Computed values

Within HSE06 on r2SCAN+rVV10 geometries, polar orthorhombic (Pca21) HfO₂ with Y on 3.12% of the cation sites and P on 3.12% of the cation sites (fully relaxed, one Hf₃₀YPO₆₄ SQS, uniform switching through the tetragonal P4_2/nmc structure) is found to have a calculated bandgap energy (at the transition state) of 6.0 eV.
a perovskite-type SrTiO₃/SrZrO₃ superlattice with (001) interfaces (cation planes per layer: 1/3, stress: zero, SG Pc) was studied in r2SCAN+rVV10 (remark: not checked against measurements), where its calculated bandgap energy equals 3.4 eV.